DFT results

When IrRh$_{2}$Mo [Ama2, orthorhombic] is calculated with r2SCAN, the colour CIELAB (L*) is 85, the colour CIELAB (a*) is 1, the colour CIELAB (b*) is -3 and the colour CIELAB (C*) is 3.
We ran r2SCAN+rVV10 on Hf$_{4}$GaSe$_{8}$ [R-3m, rhombohedral] and found that its colour CIELAB (L*) is 68, its colour CIELAB (a*) is -6, its colour CIELAB (b*) is -3 and its colour CIELAB (C*) is 7.